First-principles data

We ran r2SCAN on Ag4S3 (space group R-3m) and found that its density of electronic states g(E) within roughly 0.2 eV on either side of the Fermi level is 0.594 states/eV per atom. We ran PBEsol on BiCoO₂S (space group #25) (remark: not the ground state) and found that its density of electronic states g(E) within roughly 0.2 eV on either side of the Fermi level is 0.454 states/eV per atom, its spin polarisation of the electronic states near the Fermi level is -39.98 % and its highest spin magnetic moment among all atomic sites is 1.762 Bohr magnetons. When Co4ZnPb (space group P-6m2) is calculated with optB88-vdW, the density of electronic states g(E) within roughly 0.2 eV on either side of the Fermi level is 1.698 states/eV per atom, the spin polarisation of the electronic states near the Fermi level is -63.87 % and the highest spin magnetic moment among all atomic sites is 1.548 Bohr magnetons. We ran LDA on Pt₂RuNiSi₄ (space group #6) and found that its density of electronic states g(E) within roughly 0.2 eV on either side of the Fermi level is 0.393 states/eV per atom and its highest spin magnetic moment among all atomic sites is 0.001 Bohr magnetons. When HfZrSiN₃ (space group #156) is calculated with r2SCAN, the density of electronic states g(E) within roughly 0.2 eV on either side of the Fermi level is 0.328 states/eV per atom. When Fe₂ZrSi₂ (space group #139) is calculated with LDA, the density of electronic states g(E) within roughly 0.2 eV on either side of the Fermi level is 0.797 states/eV per atom. We ran PBE on Zr₂NCl (space group #187) and found that its density of electronic states g(E) within roughly 0.2 eV on either side of the Fermi level is 0.370 states/eV per atom and its avg. Fermi velocity vF is 3.965 10⁵ m/s. When 1T-PtSSe ((0001) biaxial strain, ε = +2.4%) is calculated with LDA (remark: doubtful), the density of electronic states g(E) within roughly 0.2 eV on either side of the Fermi level is 0.185 states/eV per atom. We ran PBEsol on W₇Re (space group #12) and found that its density of electronic states g(E) within roughly 0.2 eV on either side of the Fermi level is 0.599 states/eV per atom. We ran PBE on Mn₃Co₂Ni (space group #123) ((001) biaxial strain, ε = +1.6%) and found that its density of electronic states g(E) within roughly 0.2 eV on either side of the Fermi level is 0.794 states/eV per atom, its spin polarisation of the electronic states near the Fermi level is 61.33 %, its highest spin magnetic moment among all atomic sites is 3.290 Bohr magnetons, its energy difference ΔE with respect to the unstrained lattice is 5.013 meV/atom and its avg. in-plane stress (+ = tension) is 4.265 GPa. When Mn₃Co₃Pt₂ (space group #99) ((001) biaxial strain, ε = +1%) is calculated with PBE (remark: not the ground state; doubtful), the density of electronic states g(E) within roughly 0.2 eV on either side of the Fermi level is 0.888 states/eV per atom and the energy difference ΔE with respect to the unstrained lattice is 1.066 meV/atom. When TaSiCSn (space group R3m) is calculated with vdW-DF-C09, the density of electronic states g(E) within roughly 0.2 eV on either side of the Fermi level is 0.538 states/eV per atom and the avg. Fermi velocity vF is 4.682 10⁵ m/s.